DFT results

When SiH3Cl adsorbed on Si-terminated PtSi(011) (axes b < a < c) precovered with 3.8 CH3 per nm² (1.58 nm² cell) is calculated with rev-vdW-DF2 (remark: this method missed its lab check on clean surfaces), the chemisorption or physisorption energy (negative if bound) is -0.36 eV and the shift in adsorption energy vs. the clean surface (positive if weaker) is -0.04 eV. We ran RPBE//rev-vdW-DF2 on Al(CH3)3 adsorbed on the Mo(110) surface with 2.3 preadsorbed Cp ligands per nm² (1.75 nm² cell) (remark: the same calculation in rev-vdW-DF2 missed its lab check on clean surfaces; an adsorbed state may be short-lived; it may split as it lands) and found that its chemisorption or physisorption energy (negative if bound) is 0.19 eV. When CoCp2 adsorbed on bare hexagonal La2O3(0001) (coverage 0.83 per nm², intact) is calculated with RPBE-D3//r2SCAN+rVV10 (remark: not checked against measurements), the E_slab+ads − E_slab − E_ads,free is -0.60 eV. When (CH3)2NNH2 adsorbed on Rh(111) precovered with 1.9 (Cp) per nm² (1.57 nm² cell) is calculated with rev-vdW-DF2 (remark: this method missed its lab check on clean surfaces), the chemisorption or physisorption energy (negative if bound) is -1.25 eV.